Formula, Symmetry, System, Theory, Remark, "E_seg at the site nearest the fault plane, negative for binding [eV]", "E_seg at the most stable site near the fault, negative for binding [eV]"
GaAs, F-43m, "Al on Ga's site at the antiphase boundary on (110), after sliding sideways from the ideal structure, charge 0", HSE06 on r2SCAN geometries (VASP), not checked against measurements, 0.247, 0.003